First-principles data

smithsonite (ZnCO3) [R-3c], +0.5% biaxial strain in the (0001) plane by HSE06@PBE -> calculated band gap 5.85 eV
NiIn2SnO6 (nickel indium tin oxide) [P-6m2] by PET-OMat-S (machine-learned potential) -> lowest optical phonon at the zone centre (negative if imaginary) 69.53 cm⁻¹